Crystal; Space group; System; Functional; Substitution energy E_sub [eV]
NbPtSi; Pnma, #62; Co incorporated on the Pt sublattice (Co_Pt), 1 in 8; r²SCAN; 0.51